Formula, Space group, Case, Method, Remark, E_form [eV]
In2GaAl2P5, Cm, "neutral interstitial aluminum (Al_i), 30-atom cell, from the pure elements", r²SCAN, -, 3.3
SnSi3C4, R3m, "neutral interstitial carbon (C_i), 32-atom cell, from the pure elements", GGA-PBE, -, 5.3
In2GaAlSb4, P3m1, "neutral Sb-on-Ga antisite, 32-atom cell, from the pure elements", PET-OMat-S (machine-learned potential), -, 1.1
KCl, Immm, "neutral K vacancy, under -1% of biaxial strain in the (110) plane, 32-atom cell, Cl-rich", r²SCAN, -, 1.4
C15 HfZn2, -, "neutral boron interstitial defect (B_i), 24-atom cell, Zn-rich", DFT-LDA, doubtful: it includes the strain energy of another functional's geometry, 1.0
Mo4S3Se3Te2, Pm, "neutral tellurium antisite on the selenium site (TeSe) (site 3 of 3), 24-atom cell, from the pure elements", PBE+D3(BJ), -, 0.6
CuAu-ordered GaAlN2, -, "neutral gallium vacancy (VGa), 32-atom cell, from the pure elements", GGA-PBEsol, doubtful: it includes the strain energy of another functional's geometry, 7.6
BaTiO3, Pm, "neutral interstitial barium (Ba_i), 30-atom cell, from the pure elements", r²SCAN, doubtful: it includes the strain energy of another functional's geometry, 8.4
TaNbC, C2/m, "neutral tantalum antisite on the niobium site (TaNb), under +1.5% of biaxial strain in the (11-20) plane, 24-atom cell, from the pure elements", r²SCAN+D3(BJ)+SOC, doubtful: it includes the strain energy of another functional's geometry, -0.2
ZnGaPS, R3m, "neutral P-on-S antisite, 28-atom cell, from the pure elements", r²SCAN, -, 2.3
Heusler LiPd2Ge, Fm-3m, "neutral Ge vacancy, 32-atom cell, from the pure elements", r²SCAN, -, 2.1
HfTiN, Pmn21, "neutral Ti-on-Hf antisite, 24-atom cell, from the pure elements", TPSS, doubtful: it includes the strain energy of another functional's geometry, 0.0
Al3PAs2, P3m1, "neutral P vacancy (site 1 of 2), 36-atom cell, from the pure elements", DFT-LDA, -, 4.2
Zn4HfSiO8, I-4, "neutral interstitial hafnium (Hf_i), 28-atom cell, from the pure elements", MACE-MPA-0 (machine-learned potential), -, 0.7
AlB2-type TiB2, -, "neutral titanium vacancy (VTi), 24-atom cell, B-rich", GGA-PBE, -, 2.3
WC-type NbN, -, "neutral boron interstitial defect (B_i), 36-atom cell, Nb-rich", SevenNet-0 (machine-learned potential), -, 1.7